{"formula": "magnesium aluminate", "sg": "Fd3̄m", "case": "spinel-type structure, tensile loading in the [110] direction, remaining stresses relaxed to zero", "xc": "r2SCAN", "remark": "past the first instability in r2SCAN; on a coarse k-mesh that may miss the band edges", "E_g at σ_max(r2SCAN) [eV]": 3.95}
{"formula": "gallium antimonide", "sg": "F4̄3m", "case": "uniaxial deformation normal to the (111) planes, Poisson effect suppressed", "xc": "r2SCAN", "remark": "on a k-mesh that may miss the band edges", "calculated energy gap E_g at tensile strain ε = 15% [eV]": 0.00, "calculated energy gap E_g at tensile strain ε = 18% [eV]": 0.00}
{"formula": "hafnium oxide", "sg": "Pca2₁", "case": "cleavage on the (100) plane, polar orthorhombic structure, axes b < c < a, cut between atomic planes 0.17 Å apart, with O outermost on both sides", "xc": "r2SCAN", "remark": "on a k-mesh that may miss the band edges", "calculated band gap at large rigid separation [eV]": 3.38}
{"formula": "germanium telluride", "sg": "R3m", "case": "cleavage on the (0001) plane, polar rhombohedral structure, cut between atomic planes 2.24 Å apart, with Ge outermost on one side and Te on the other", "xc": "r2SCAN", "remark": "on a k-mesh that may miss the band edges", "calculated bandgap at a rigid opening displacement of 0.15 Å [eV]": 0.74, "calculated bandgap at a rigid opening displacement of 0.3 Å [eV]": 0.72, "calculated bandgap at a rigid opening displacement of 0.45 Å [eV]": 0.69, "calculated bandgap at a rigid opening displacement of 0.6 Å [eV]": 0.65, "calculated bandgap at a rigid opening displacement of 0.66 Å [eV]": 0.63, "calculated bandgap at a rigid opening displacement of 0.8 Å [eV]": 0.59}
{"formula": "germanium", "sg": "Fd3̄m", "case": "ordered alloy with Pb on 1 of 16 Ge sites, neutral Ge₁₅Pb supercell, space group F4̄3m, (111)[112̄] shear, all other stress components relaxed", "xc": "r2SCAN", "remark": "on a k-mesh that may miss the band edges", "calculated band gap at 17.5% shear strain (highest occupied to lowest unoccupied level, zero if the dopant adds carriers) [eV]": 0.00, "calculated band gap at 21% shear strain (highest occupied to lowest unoccupied level, zero if the dopant adds carriers) [eV]": 0.00, "calculated band gap at 24.5% shear strain (highest occupied to lowest unoccupied level, zero if the dopant adds carriers) [eV]": 0.00, "calculated band gap at 28% shear strain (highest occupied to lowest unoccupied level, zero if the dopant adds carriers) [eV]": 0.00, "calculated band gap at 31.5% shear strain (highest occupied to lowest unoccupied level, zero if the dopant adds carriers) [eV]": 0.00, "calculated band gap at 35% shear strain (highest occupied to lowest unoccupied level, zero if the dopant adds carriers) [eV]": 0.00}
{"formula": "silicon", "sg": "Fd3̄m", "case": "cleavage through a sheet of P on Si sites in the (111) plane, 1 P per 2 primitive in-plane unit cells (planar density 3.9 × 10¹⁴ cm⁻²), electrically neutral cell, fracture plane between layers initially 2.36 Å apart", "xc": "r2SCAN", "remark": "on a k-mesh that may miss the band edges", "calculated bandgap at a rigid opening displacement of 0.25 Å [eV]": 0.00, "calculated bandgap at a rigid opening displacement of 0.39 Å [eV]": 0.00, "calculated bandgap at a rigid opening displacement of 0.45 Å [eV]": 0.00, "calculated bandgap at a rigid opening displacement of 0.65 Å [eV]": 0.00, "calculated bandgap at a rigid opening displacement of 0.9 Å [eV]": 0.00, "calculated bandgap at a rigid opening displacement of 1.4 Å [eV]": 0.00}
{"formula": "InP", "sg": "F-43m", "case": "ordered alloy with Be on 1 of 8 In sites, neutral In7BeP8 cell of symmetry F-43m, in shear on (111) along [11-2], other stresses relaxed", "xc": "HSE06 on r²SCAN geometries", "remark": "on a coarse k-mesh that may miss the band edges", "E_LUMO − E_HOMO at the r²SCAN σ_max (0 in case of carrier doping by the impurity) [eV]": 0.00}